Simulation summary

HSE06 run on alpha-quartz SiO2, Cr_Si, charge 0, spin 1, about C2 symmetry, nucleus: O with 1 Si at 1.62 Å and 1 Cr at 1.74 Å, 1.74 Å from the atom with the most spin, mean of 2 alike, the lower in isotropic coupling's size of 2 such finished: oxygen-17 hyperfine interaction tensor eigenvalue closest to zero = -0.25 MHz, oxygen-17 hyperfine interaction tensor eigenvalue with the middle absolute value = -3.52 MHz, oxygen-17 hyperfine interaction tensor eigenvalue farthest from zero = 8.42 MHz, core correction A1c to the ¹⁷O Fermi-contact hyperfine coupling = 2.47 MHz